[HSE06] m-HfO₂, Si_Hf–La_Hf pair (remark: some electrons of La_Hf–Si_Hf(-3) may be the host's own; some electrons of Si_Hf(-2) may be the host's own): binding energy (positive if they attract) (La_Hf(-1) + Si_Hf(-2) → La_Hf–Si_Hf(-3)) = 0.03 eV
[r2SCAN] low quartz (SiO₂), S_O–Ge_Si pair: binding energy (positive if they attract) (Ge_Si(0) + S_O(+1) → Ge_Si–S_O(+1)) = 0.48 eV, binding energy (positive if they attract) (Ge_Si(0) + S_O(0) → Ge_Si–S_O(0)) = 0.67 eV, binding energy (positive if they attract) (Ge_Si(-1) + S_O(0) → Ge_Si–S_O(-1)) = 1.01 eV
[r2SCAN] Si, Siᵢ–Pt_Si pair (remark: Pt_Si–Si_i(0) has rearranged away from the named sites): binding energy (positive if they attract) (Pt_Si(0) + Si_i(0) → Pt_Si–Si_i(0)) = 3.47 eV
[r2SCAN] 2H-MoS2 (space group P63/mmc), N on S's site next to a vacancy of Mo (remark: the host may rearrange around N_S–v_Mo(-2); N_S–v_Mo can rearrange into a lower defect): binding energy (positive if they attract) (N_S(-1) + v_Mo(-1) → N_S–v_Mo(-2)) = -0.07 eV
[HSE06] sapphire (Al₂O₃), Ge_Al–C_Al pair (remark: C_Al–Ge_Al(-6) has rearranged away from the named sites; some electrons of C_Al–Ge_Al(-6) may be the host's own; C_Al–Ge_Al(-6) may not be converged; the host may rearrange around C_Al(-3); some electrons of Ge_Al(-3) may be the host's own): binding energy (positive if they attract) (C_Al(-3) + Ge_Al(-3) → C_Al–Ge_Al(-6)) = 1.72 eV
[HSE06] beta-Si₃N₄ (space group P6₃/m, #176), Si_N–Ge_Si pair (remark: Ge_Si–Si_N can rearrange into a lower defect): binding energy (positive if they attract) (Ge_Si(0) + Si_N(+2) + h⁺ → Ge_Si–Si_N(+3)) = 3.03 eV, binding energy (positive if they attract) (Ge_Si(0) + Si_N(+2) → Ge_Si–Si_N(+2)) = 1.93 eV, binding energy (positive if they attract) (Ge_Si(0) + Si_N(-1) → Ge_Si–Si_N(-1)) = 2.42 eV
[r2SCAN] 4H-SiC (space group P63mc), Ge on Si's site next to O on C's site: binding energy (positive if they attract) (Ge_Si(0) + O_C(+2) → Ge_Si–O_C(+2)) = 0.12 eV, binding energy (positive if they attract) (Ge_Si(0) + O_C(+1) → Ge_Si–O_C(+1)) = 0.39 eV, binding energy (positive if they attract) (Ge_Si(0) + O_C(0) → Ge_Si–O_C(0)) = 0.55 eV
[r2SCAN] monoclinic ZrO₂, Va_O–Cl_O pair: binding energy (positive if they attract) (Cl_O(+1) + v_O(+2) → Cl_O–v_O(+3)) = 0.44 eV, binding energy (positive if they attract) (Cl_O(+1) + v_O(+1) → Cl_O–v_O(+2)) = 0.29 eV, binding energy (positive if they attract) (Cl_O(+1) + v_O(0) → Cl_O–v_O(+1)) = 0.25 eV, binding energy (positive if they attract) (Cl_O(0) + v_O(0) → Cl_O–v_O(0)) = 0.37 eV, binding energy (positive if they attract) (Cl_O(0) + v_O(-1) → Cl_O–v_O(-1)) = 0.33 eV, binding energy (positive if they attract) (Cl_O(-1) + v_O(-1) → Cl_O–v_O(-2)) = 0.24 eV
[HSE06] monoclinic HfZrO₄ (space group Pc, #7), Hᵢ–Ga_Hf pair, ordered alloy structure (remark: the host may rearrange around Ga_Hf(+1)): binding energy (positive if they attract) (Fermi level at the host's own trapped hole's level) = 0.08 eV
[PBE0] tetragonal GeO₂, Va_O–As_Ge pair: binding energy (positive if they attract) (As_Ge(+1) + v_O(+2) → As_Ge–v_O(+3)) = -0.79 eV, binding energy (positive if they attract) (As_Ge(+1) + v_O(0) → As_Ge–v_O(+1)) = 1.48 eV, binding energy (positive if they attract) (As_Ge(-1) + v_O(0) → As_Ge–v_O(-1)) = 1.43 eV
[HSE06] GaAs, Se_As–S_As pair (remark: the host may rearrange around S_As–Se_As(0)): binding energy (positive if they attract) (S_As(+1) + Se_As(+1) + 2 e⁻ → S_As–Se_As(0)) = 0.06 eV
[HSE06] β-Ga₂O₃, Zn_Ga–Zn_Ga pair: binding energy (positive if they attract) (Zn_Ga(0) + Zn_Ga(0) → Zn_Ga–Zn_Ga(0)) = 0.70 eV, binding energy (positive if they attract) (Zn_Ga(-1) + Zn_Ga(0) → Zn_Ga–Zn_Ga(-1)) = 0.35 eV, binding energy (positive if they attract) (Zn_Ga(-1) + Zn_Ga(-1) → Zn_Ga–Zn_Ga(-2)) = -0.38 eV
[HSE06] h-BN, Va_B–C_N pair (remark: C_N–v_B(+2) can rearrange into a lower defect; C_N–v_B can rearrange into a lower defect; v_B can rearrange into a lower defect): binding energy (positive if they attract) (C_N(+1) + v_B(0) + h⁺ → C_N–v_B(+2)) = 7.50 eV
[r2SCAN] GaN, Beᵢ–Zn_Ga pair: binding energy (positive if they attract) (Zn_Ga(-1) + Be_i(+2) → Zn_Ga–Be_i(+1)) = 1.47 eV
[HSE06] ZnO, Hᵢ–N_O pair: binding energy (positive if they attract) (Fermi level at mid-gap) = 1.38 eV, binding energy (positive if they attract) (Fermi level at the conduction band's bottom) = 1.50 eV, binding energy (positive if they attract) (between neutral defects) = 2.64 eV